NH4NiPO4·H2O (Pmn21): theory against experiment

### Density
| source | value | notes |
|---|---|---|
| r²SCAN+U+rVV10 | 2.77 g/cm³ | calculated |
| expt. | 2.7 g/cm³ | orthorhombic |